compound & case & theory & remark & emission width at 0 K (electron capture at charge +2) [eV] \\
\hline
baddeleyite-type HfO2 & Mo_i, net spin 2 μB at charge +2 and 1 μB at charge +1, in a metastable form at charge +1 & DFT-r2SCAN & such values missed their lab check & 0.47 \\